Calculated properties

hexagonal AuAg (P$\bar{6}$m2, No. 187) was studied in PET-OMat-S (machine-learned potential), where its volume equals 17.9 A^3/atom.
Within PET-OMAD-S (machine-learned potential), Ti5Nb (Pmm2) (-2% biaxial strain in the (001) plane) is found to have a volume of 16.3 A^3/atom.
Cs2MnFeS4 (Imm2) was studied in DFT-PBE (remark: not the ground state), where its first-shell Fe bond distance (max.) equals 2.217 Å.
Within DFT (r2SCAN), RuCo2NiSi8 (Cmmm) (at 10 GPa) is found to have a volume of 12.7 A^3/atom.
Within TPSS, BaSrHf2O6 (P4/mmm) (+2% biaxial strain in the (100) plane) is found to have a calculated minimum direct energy gap of 3.893 eV.
Within DFT (LDA), hexagonal ReSSe (P6$_{3}$mc, No. 186) is found to have a density of states N(E) averaged over approximately E$_{F}$ ± 0.2 eV of 0.718 states/eV per atom.
cubic Te (Pm$\bar{3}$m, No. 221) (at 1.5 gigapascals) was studied in DFT (r2SCAN), where its density of states N(E) averaged over approximately E$_{F}$ ± 0.2 eV equals 0.548 states/eV per atom.
hexagonal TlGaSeTe (P$\bar{6}$m2, No. 187) (-2.25% strain applied along the [1$\bar{1}$00] axis) was studied in PBE+D3(BJ), where its a-axis lattice constant equals 4.034 Å, its unit cell dimension c equals 16.60 Å, its mass density equals 6.726 g/cm^3, its average distance from each atom to its closest neighbor equals 2.681 Å, its minimum first-shell coordination distance d$_{min}$ of Se equals 2.548 Å and its first-shell Se bond distance (max.) equals 2.574 Å.
monoclinic MoSeS (C2/m, No. 12) was studied in r²SCAN+D3(BJ), where its hole effective mass m$_{h}$* harmonically averaged over directions equals 0.832 m₀.
Within DFT-PBEsol, RbKCu2O4 (Amm2) (+0.8% biaxial strain in the (001) plane) is found to have a first-shell Rb bond distance (max.) of 2.893 Å and a perpendicular strain ε$_{⊥}$ along the (001) normal of -0.586 %.
tetragonal Na$_{4}$BN$_{2}$Cl (P4/mmm, No. 123) (at the lattice parameters of Cu$_{4}$BN$_{2}$Cl) was studied in PET-MAD-S 1.6 (machine-learned potential) (remark: without LO-TO splitting), where its top zone-centre optical mode equals 1728 cm-1.
tetragonal Mn$_{2}$AsCl (P4mm, No. 99) was studied in DFT (LDA) (remark: not the ground state), where its E$_{f}$ equals -0.09 eV per atom.
orthorhombic Co$_{4}$HfTiSi$_{4}$ (Cmmm, No. 65) was studied in DFT-PBEsol (remark: doubtful: it includes the strain energy of another functional's geometry), where its E$_{f}$ equals -0.74 eV per atom.
Within DFT-PBEsol, chalcopyrite MgSiP$_{2}$ (uniaxially strained by +1.6% along [001], zero transverse strain) is found to have an average distance from each atom to its closest neighbor of 2.332 Å, a minimum first-shell coordination distance d$_{min}$ of P of 2.259 Å and a first-shell P bond distance (max.) of 2.259 Å.
As measured, Zr (P63/mmc) has a density of 6.506 g/cm³ (at STP) and a = 3.231, c = 5.146 Å (α, hexagonal). Within DFT-PBE, alpha-Zr is found to have a mass density of 6.471 g/cm^3, an average distance from each atom to its closest neighbor of 3.189 Å, an a-axis lattice constant of 3.233 Å, a unit cell dimension c of 5.172 Å and an average distance from the Zr site to its 12 nearest neighbors of 3.211 Å.
Within DFT (LDA), SrCaRu2O6 (I-42m) (at 12 GPa) is found to have a net magnetization of 0.16 μB per atom.